With r²SCAN, from the optical spectrum, we obtain for trigonal Al33Au10Ga2N35 in P3m1 a Drude plasma frequency of 2.70 eV.